DFT results

Bi₂GaIn, thin (001)-oriented layer, around 15 angstroms thick, outermost bismuth swapped out for phosphorus
functional: DFT-LDA
computed energy gap: 0.00 eV

In2AlGaAs3Sb (Pmm2)
functional: PW91
computed energy gap: 0.16 eV

PbSnIn₂ (I4̄2d)
functional: r²SCAN
computed energy gap: 0.00 eV

NbK₆SbSe₈ (R3)
functional: PBE0@PBE
computed energy gap: 3.11 eV